DFT results

According to r²SCAN, Ni4ScAs2 (No. 136) has a crystallographic density D_x of 7.75 g/cc, a decomposition energy ΔE_d (compound minus competing phases) of -20 meV/atom, a cohesive energy (E_coh) of 4.66 eV/atom and a density of states at the Fermi level of 0.62 per eV per atom.
According to r²SCAN, Zn-doped CuGaS2 (10^18 cm⁻³) grown at 400 °C with an anion share of 1 and a Cu share of 1 (remark: in holes, at the solubility limit) has a common logarithm of the doping limit per cubic centimetre of 20.79.
According to GGA-PBE, V3Pt (P4/mmm) has a crystallographic density D_x of 10.36 g/cc, a cohesive energy (E_coh) of 5.71 eV/atom and a density of states at the Fermi level of 1.23 per eV per atom.
According to r²SCAN, OsAcSi (No. 129) has a formation energy from the elements of -0.62 eV/atom.